Within r2SCAN+D3(BJ), Cu3AgBr4 (P-43m, No. 215) (remark: doubtful: it includes the strain energy of another functional's geometry) is found to have a CuBr–AgBr mixing energy (F-43m endmembers as reference) of 9.937 meV atom⁻¹.